First-principles data

r²SCAN predicts that CaCuAl6 (P4/mmm) has a mean atomic volume of 18.7 Å3/atom.